Computed values

As4 Ni1 Pd3 Zn4 [P$\bar{4}$3m] was studied in HSE06, where its volume per atom equals 16.8 A^3/atom.